Relaxed structures from a DFT study of these cases:
- the reaction Pd(OCH3)* + Cl* + CH3OH(g) → Pd(OCH3)2* + HCl(g) at a top Pd atom (originally bonded to 4 Cl) on α-PdCl2(110)
- the reaction Pd(OCH3)2* → Pd vacancy + Pd(OCH3)2(g) at a top Pd atom (originally bonded to 4 Cl) on α-PdCl2(110)
- the reaction Pd* + 2 Cl* → Pd vacancy + PdCl2(g) at a top Pd atom (originally bonded to 4 Cl) on α-PdCl2(110)
- the reaction Pd* + 2 Cl* + 2 CH3OH(g) → Pd vacancy + Pd(OCH3)2(g) + 2 HCl(g) at a top Pd atom (originally bonded to 4 Cl) on α-PdCl2(110)
- the vacancy left by removing a top Pd atom (originally bonded to 4 Cl) and 2 Cl on α-PdCl2(110)
- the etch reaction PdCl2(s) + 2 CH3OH(g) → Pd(OCH3)2(g) + 2 HCl(g) of bulk PdCl2 (Pnnm)
- a top Pd atom (originally bonded to 4 Cl) carrying 1 OCH3 (the surface has 1 Cl fewer) on α-PdCl2(110)
- a top Pd atom (originally bonded to 4 Cl) carrying 2 OCH3 (the surface has 2 Cl fewer) on α-PdCl2(110)

They can include metastable forms and reference structures, such as a clean host or a free molecule. Learned potentials proposed many of the starting structures, and made any amorphous part.

A slab (C2Cl46H6O2Pd24), relaxed in r2SCAN+rVV10 with the first 20 atoms held:
80
Lattice="13.2985 0 0 6.4494 11.6299 0 0 0 30" pbc="T T F"
Cl 9.604 1.729 6
Cl 7.892 4.637 6
Cl 6.179 7.544 6
Cl 17.766 10.452 6
Cl 6.134 1.641 6.928
Cl 4.422 4.548 6.93
Cl 16.008 7.456 6.928
Cl 14.296 10.364 6.93
Pd 11.44 0.853 7.105
Pd 3.921 2.296 7.088
Pd 9.727 3.76 7.105
Pd 15.507 5.203 7.088
Pd 8.015 6.668 7.105
Pd 13.795 8.111 7.088
Pd 6.303 9.575 7.104
Pd 12.083 11.018 7.088
Cl 3.413 0.039 7.16
Cl 1.701 2.946 7.162
Cl 13.287 5.854 7.16
Cl 11.575 8.761 7.162
Cl 11.59 2.896 8.172
Cl 9.888 5.813 8.154
Cl 8.175 8.719 8.155
Cl 6.451 11.623 8.171
Cl 8.536 1.103 9.526
Cl 6.859 4.024 9.492
Cl 5.142 6.936 9.494
Cl 16.702 9.821 9.525
Cl 5.071 1.027 10.37
Cl 14.954 6.828 10.37
Cl 13.245 9.747 10.432
Cl 3.369 3.931 10.525
Pd 10.384 0.23 10.616
Pd 2.863 1.677 10.623
Pd 8.694 3.147 10.601
Pd 14.451 4.582 10.623
Pd 6.996 6.067 10.578
Pd 12.742 7.49 10.557
Pd 5.267 8.967 10.601
Pd 11.028 10.402 10.557
Cl 12.233 5.236 10.679
Cl 10.532 8.149 10.735
Cl 8.81 11.05 10.68
Cl 13.958 2.335 10.891
Cl 10.525 2.261 11.717
Cl 8.852 5.201 11.66
Cl 7.137 8.108 11.663
Cl 18.679 10.999 11.715
Cl 7.407 0.442 12.942
Cl 5.766 3.391 12.867
Cl 4.057 6.289 12.869
Cl 15.577 9.157 12.939
Cl 4.034 0.488 13.881
Cl 13.977 6.182 13.88
Pd 7.561 2.489 14.001
O 2.19 3.237 14.038
Pd 5.908 5.427 13.951
Pd 17.44 8.297 14.001
Cl 12.221 9.144 13.995
Pd 15.68 11.182 14.042
Pd 1.828 1.233 14.076
Pd 13.561 3.892 14.076
Pd 11.766 6.865 14.052
Pd 10.007 9.852 14.053
Cl 11.327 4.589 14.201
Cl 7.804 10.572 14.2
Cl 9.558 7.577 14.289
O 13.235 1.91 14.37
H 3.919 3.221 15.145
Cl 7.7 4.521 15.106
H 3.013 4.757 15.147
Cl 5.982 7.431 15.11
Cl 9.29 1.549 15.214
C 2.921 3.668 15.183
Cl 17.458 10.268 15.211
C 12.852 1.683 15.727
H 12.786 0.605 15.892
H 11.872 2.138 15.89
H 2.433 3.379 16.12
H 13.57 2.111 16.435

A slab (C2Cl46H6O2Pd24), relaxed in r2SCAN+rVV10 with the first 20 atoms held:
80
Lattice="13.2985 0 0 6.4494 11.6299 0 0 0 30" pbc="T T F"
Cl 9.604 1.729 6
Cl 7.892 4.637 6
Cl 6.179 7.544 6
Cl 17.766 10.452 6
Cl 6.134 1.641 6.928
Cl 4.422 4.548 6.93
Cl 16.008 7.456 6.928
Cl 14.296 10.364 6.93
Pd 11.44 0.853 7.105
Pd 3.921 2.296 7.088
Pd 9.727 3.76 7.105
Pd 15.507 5.203 7.088
Pd 8.015 6.668 7.105
Pd 13.795 8.111 7.088
Pd 6.303 9.575 7.104
Pd 12.083 11.018 7.088
Cl 3.413 0.039 7.16
Cl 1.701 2.946 7.162
Cl 13.287 5.854 7.16
Cl 11.575 8.761 7.162
Cl 11.586 2.893 8.179
Cl 9.888 5.813 8.155
Cl 8.177 8.72 8.155
Cl 6.446 11.621 8.179
Cl 8.527 1.098 9.519
Cl 6.864 4.035 9.467
Cl 5.158 6.934 9.465
Cl 16.693 9.813 9.519
Cl 5.053 1.021 10.343
Cl 14.94 6.814 10.341
Cl 13.231 9.739 10.419
Pd 10.359 0.214 10.626
Pd 8.677 3.143 10.597
Cl 3.357 3.924 10.553
Pd 6.996 6.066 10.573
Pd 12.731 7.481 10.563
Pd 5.257 8.952 10.595
Pd 11.015 10.396 10.564
Pd 2.852 1.671 10.656
Pd 14.44 4.574 10.655
Cl 12.222 5.227 10.703
Cl 8.798 11.044 10.705
Cl 10.524 8.144 10.766
Cl 13.953 2.332 10.992
Cl 10.474 2.242 11.744
Cl 8.835 5.188 11.68
Cl 7.122 8.1 11.677
Cl 18.638 10.961 11.742
Cl 5.815 3.42 12.813
Cl 4.111 6.322 12.808
Cl 7.393 0.433 12.929
Cl 15.559 9.147 12.93
H 12.049 1.197 13.734
Cl 4.1 0.518 13.831
Cl 14.038 6.224 13.828
Pd 5.867 5.403 13.996
Cl 12.271 9.173 13.98
Pd 7.441 2.42 14.106
Pd 11.83 6.897 14.084
Pd 17.323 8.227 14.103
Pd 10.066 9.891 14.087
O 2.323 3.314 14.235
Pd 15.484 11.066 14.206
Pd 1.947 1.305 14.269
Pd 13.682 3.96 14.264
Cl 11.428 4.618 14.293
Cl 7.878 10.645 14.297
Cl 9.621 7.612 14.369
C 12.309 1.362 14.783
O 13.518 2.076 14.932
Cl 7.567 4.437 15.24
Cl 5.852 7.361 15.236
H 12.418 0.398 15.282
H 11.513 1.931 15.265
H 4.039 3.29 15.361
C 3.041 3.74 15.388
H 3.137 4.83 15.355
Cl 8.907 1.335 15.531
Cl 17.083 10.033 15.53
H 2.539 3.449 16.317

A slab (C2Cl46H6O2Pd24), relaxed in r2SCAN+rVV10 with the first 20 atoms held:
80
Lattice="13.2985 0 0 6.4494 11.6299 0 0 0 30" pbc="T T F"
Cl 9.604 1.729 6
Cl 7.892 4.637 6
Cl 6.179 7.544 6
Cl 17.766 10.452 6
Cl 6.134 1.641 6.928
Cl 4.422 4.548 6.93
Cl 16.008 7.456 6.928
Cl 14.296 10.364 6.93
Pd 11.44 0.853 7.105
Pd 3.921 2.296 7.088
Pd 9.727 3.76 7.105
Pd 15.507 5.203 7.088
Pd 8.015 6.668 7.105
Pd 13.795 8.111 7.088
Pd 6.303 9.575 7.104
Pd 12.083 11.018 7.088
Cl 3.413 0.039 7.16
Cl 1.701 2.946 7.162
Cl 13.287 5.854 7.16
Cl 11.575 8.761 7.162
Cl 11.584 2.898 8.176
Cl 9.884 5.808 8.164
Cl 8.179 8.723 8.15
Cl 6.452 11.62 8.169
Cl 8.536 1.096 9.537
Cl 6.858 4.029 9.499
Cl 5.178 6.954 9.472
Cl 16.709 9.829 9.534
Cl 3.375 3.938 10.344
Cl 13.247 9.74 10.391
Cl 5.094 1.026 10.452
Cl 14.968 6.843 10.505
Pd 10.381 0.231 10.634
Pd 2.876 1.683 10.554
Cl 13.958 2.332 10.65
Pd 8.679 3.14 10.617
Pd 14.463 4.587 10.598
Pd 7.005 6.069 10.589
Pd 12.749 7.49 10.612
Pd 5.279 8.972 10.604
Pd 11.035 10.4 10.567
Cl 10.532 8.145 10.682
Cl 8.825 11.062 10.743
Cl 12.256 5.24 10.857
Cl 10.502 2.263 11.748
Cl 8.829 5.171 11.711
Cl 7.145 8.113 11.671
Cl 18.673 10.995 11.735
Cl 4.151 6.347 12.806
Cl 5.802 3.392 12.869
Cl 7.383 0.413 12.993
Cl 15.577 9.171 12.958
O 13.31 2.046 13.843
Cl 2.497 3.412 13.821
Cl 12.173 9.106 13.929
Pd 1.857 1.203 13.982
Pd 5.837 5.381 14.05
Cl 4.022 0.384 14.075
Pd 13.6 4.073 14.053
Pd 11.857 6.82 14.094
Pd 17.35 8.244 14.116
Pd 9.964 9.76 14.074
Pd 7.412 2.391 14.181
Cl 14.104 6.317 14.223
Cl 9.568 7.449 14.168
O 11.668 4.797 14.323
Cl 7.762 10.54 14.267
Pd 15.501 11.071 14.252
H 12.258 0.387 14.417
H 11.354 1.907 14.402
C 12.315 1.452 14.653
Cl 5.867 7.361 15.248
Cl 7.47 4.385 15.357
Cl 17.143 10.06 15.543
Cl 8.908 1.328 15.6
C 11.178 4.563 15.642
H 12.515 1.57 15.724
H 11.008 3.492 15.774
H 10.22 5.078 15.754
H 11.875 4.919 16.408
